When a Cl atom (in AlCl2; bonded to Al; Cl-Al 2.16 Å) of reacted AlCl3 (split into AlCl2 (on F and O) and Cl (on Zn)) on fluorinated wurtzite ZnO(10-10), with 11.9 F per nm² (coverage 0.75 per nm²) is calculated with r2SCAN+rVV10 (remark: the surface is metastable, as it has a lower form; other products may be lower), the perpendicular height above the outermost heavy atom of the adsorbate-free substrate is 0.4 angstrom.